Calculated properties

## urea phase IV (CH4N2O), at 0.5 GPa
HSE06+D3(BJ) results
remark: without LO-TO splitting
highest zone-center phonon frequency: 3645 cm-1

## Ti3Si in No. 225
LDA (VWN) results
mean Fermi velocity: 1.692 10⁵ m/s

## ordered ZrRhSb0.75As0.25 in No. 215
DFT (LDA) results
remark: doubtful: it includes the strain energy of another functional's geometry
formation energy: -1.03 eV/atom

## Ba2SrZr2TiO9 in No. 164
SCAN results
remark: doubtful: it includes the strain energy of another functional's geometry
formation energy: -3.62 eV/atom

## Pb2FeMoO6 in No. 123
DFT-PBEsol results
density of states within about 0.2 eV of the Fermi level: 0.288 states/eV per atom
spin polarisation near the Fermi level: -52.88 %
largest spin moment on one atom: 3.404 μB

## CdTl4P4Se in R3m
DFT-r2SCAN results
formation energy: -0.01 eV/atom

## InSb4Te7 in No. 164, (0001) biaxial strain, ε = +1.6%
OFR2 results
calculated band gap: 0.00 eV

## ordered PtSSe0.5Te0.5 in No. 1, P1 ordering, 58% unlike pairs
rev-vdW-DF2 results
volume: 20.7 Å³/atom